crystal & symmetry & functional & result \\
\hline
Ti$_{5}$MoSi$_{2}$ & P-4m2 & PBEsol & lowest optical phonon frequency at Γ (imaginary shown as negative) 110.4 1/cm \\
MgCd$_{3}$S$_{2}$Te$_{2}$ & P3m1 & r2SCAN & formation energy per atom -0.79 eV per atom \\